MACE-MPA-0 (machine-learned potential) gives Be substituting for Cu in CuAl2O4 (Fd-3m) (1 in 4) a substitution energy of -4.24 eV.

r2SCAN predicts that the InGaSSe(100) surface (Pmn21, orthorhombic) (3.9 Å slab) has an electron affinity of 4.37 eV.

PBEsol predicts that a neutral C vacancy (3-fold site) in CaC4O4 (I41/amd) (36-atom cell, from the pure elements) has a formation energy of 1.36 eV.

AM05 gives Fe incorporated on the Rh sublattice in CaRh4P3 (P4/mmm, tetragonal) (1-in-16 replacement) a density of electronic states g(E) within roughly 0.4 eV on either side of the Fermi level of 0.365 states/eV per atom.

LDA+U+SOC predicts that vanadium incorporated on the Ge sublattice in alpha-PbO2-type GeO2 (1-in-8 replacement) has a net spin magnetisation per cell of 1 μ_B, a largest local magnetic moment (spin contribution) of 0.982 μ_B and a largest magnitude of the atomic orbital moment μL of 0.008 μ_B.

HSE06 predicts that a neutral Zn vacancy (site 2 of 4) in Mg3AgZn8 (P3m1) (36-atom cell) has a density of electronic states g(E) within roughly 0.4 eV on either side of the Fermi level of 0.202 states/eV per atom.

PBEsol predicts that BaCa2Zn2Ga2 (R-3m, rhombohedral) has a C33 of 34.41 GPa, a C44 of 22.66 GPa, a polycrystalline Poisson's ratio ν (Hill average) of 0.237, a longitudinal wave speed cL in a polycrystal of 3.771 km/s, a polycrystalline shear wave velocity of 2.214 km/s and a ΘD (elastic) of 246.8 K.

SevenNet-0 (machine-learned potential) predicts that the CaCu2Al(11-20) surface (R3m, rhombohedral) (6.3 Å slab) has a γ_surf of 0.88 J m⁻².